Computed values

* orthorhombic Au4Sr5Ba8Si2 (#71): DFT (PBE) enthalpy of formation -0.40 eV atom⁻¹